Simulation summary

- CoNiCuAl (space group P4mm): vdW-DF-cx mean density of states in a window of roughly ±0.2 eV centred on E_F 0.956 states/eV per atom, ⟨v_F⟩ 2.323 10⁵ m/s, spin polarization ratio near the Fermi energy -55.75 %, maximum site-projected spin moment 1.457 μ_B